A B interstitial in low quartz (silicon(IV) oxide) (charge -1, C1 symmetry, local vibrational mode: the highest of 2, mainly a stretch of O-B) was studied in r²SCAN, where its fractional contribution of the defect's boron atom to the kinetic energy of the mode equals 0.54, its fraction of the mode's kinetic energy on one O atom 1.31 Å from the defect B atom equals 0.42 and its inclination to the c axis of the motion of the boron atom in the defect equals 42 °.
Within r²SCAN, interstitial N next to interstitial O in 4H-SiC [P63mc] (4H polytype, charge +1, Cs symmetry, local vibrational mode: the 4th highest of 5 found about its light atoms) (remark: may lie within the host's longitudinal optical band) is found to have a mode KE fraction on one C (1.45 Å from defect O) of 0.17, a fraction of the mode's kinetic energy on a nearby C atom (larger contribution of 2 such atoms) of 0.16, a fractional contribution of the defect's oxygen atom to the kinetic energy of the mode of 0.16, a mode KE fraction on one Si (1.63 Å from defect N) of 0.14, a fractional contribution of a nearby carbon atom to the kinetic energy of the mode (lesser of 2 such contributions) of 0.14 and a mode KE fraction on one Si (1.68 Å from defect O) of 0.03.
Within r²SCAN, the complex formed by C on a lattice site and a F interstitial in elemental silicon-I (charge +1, C1 but nearly Cs symmetry, local vibrational mode: the 2nd highest of 4) is found to have a fractional contribution of the defect's carbon atom to the kinetic energy of the mode of 0.73, a fractional contribution of the defect's fluorine atom to the kinetic energy of the mode of 0.10, a mode KE fraction on one Si (2.00 Å from defect C) of 0.09, a mode KE fraction on one Si (1.73 Å from defect F) of 0.03 and a displacement angle θ relative to ⟨111⟩ (defect C) of 18 °.
Within r²SCAN, the complex formed by a Si substitutional on Hf and a N interstitial in monoclinic hafnium dioxide (charge +3, C1 symmetry, local vibrational mode: the 4th highest of 4) (remark: may lie within the host's longitudinal optical band) is found to have a fractional contribution of the defect's nitrogen atom to the kinetic energy of the mode of 0.04.
Within r²SCAN, the complex formed by a S substitutional on N and a N self-interstitial in wurtzite gallium mononitride (charge 0, Cs symmetry, local vibrational mode: the 2nd highest of 4) is found to have a fractional contribution of the defect's nitrogen atom to the kinetic energy of the mode of 0.78, a higher of the kinetic energy distribution (KED) fractions for the 2 gallium atoms 1.87 Å from the defect's nitrogen of 0.03, a lesser of the fractional contributions to the mode kinetic energy from the 2 Ga neighbours 1.87 Å away from the N of the defect of 0.03 and an inclination to the c axis of the motion of the nitrogen atom in the defect of 90 °.
A Mg substitutional on Si in beta-trisilicon tetranitride (charge -1, Cs symmetry, local vibrational mode: the highest of 3, mostly of atoms other than the defect's Mg) was studied in r²SCAN, where its fraction of the mode's kinetic energy on an N atom 1.92 Å from the defect's Mg (larger fraction of 2 such atoms) equals 0.40 and its mode kinetic energy fraction on N at 1.92 Å from the defect Mg atom (lower value of 2 such neighbors) equals 0.34.
Within r²SCAN, the complex formed by a H interstitial and an O self-interstitial in baddeleyite (zirconium oxide) (charge +1, at a 3-fold site of O, C1 symmetry, local vibrational mode: the highest of 3, mainly a stretch of O-H) is found to have a fractional contribution of the defect's hydrogen atom to the kinetic energy of the mode of 0.94 and a fraction of the mode's kinetic energy on one O atom 0.97 Å from the defect H atom of 0.06.
Within r²SCAN, the complex formed by antisite Si on the Hf sublattice and a H interstitial in zircon-type hafnium(IV) silicate (charge +1, C1 symmetry, local vibrational mode: the highest of 3, mainly a stretch of O-H) is found to have a fractional contribution of the defect's hydrogen atom to the kinetic energy of the mode of 0.94, a fraction of the mode's kinetic energy on one O atom 1.00 Å from the defect H atom of 0.06 and an inclination to the c axis of the motion of the hydrogen atom in the defect of 72 °.
Ga on Al's site next to interstitial H in alpha-Al2O3 [R-3c] (charge +1, C1 symmetry, local vibrational mode: the 2nd highest of 3, a bend or wag of H across its bond to O) was studied in r²SCAN, where its fractional contribution of the defect's hydrogen atom to the kinetic energy of the mode equals 0.94 and its inclination to the c axis of the motion of the hydrogen atom in the defect equals 53 °.